Simulation summary

We ran AM05 on Ge2HgS2Te (P-3m1) (under 3 GPa) and found that its volume is 21.0 Å³/atom.

We ran r²SCAN on Hf5ZrSn2Ge (Amm2) (+2.4% uniaxial strain along [010]) and found that its volume is 21.4 Å³/atom.

We ran GGA-PBEsol on WV2CrN4 (P-6m2) and found that its volume is 8.7 Å³/atom.

When Y3Ir (Cmcm) is calculated with PET-MAD-S 1.6 (machine-learned potential), the volume is 27.3 Å³/atom.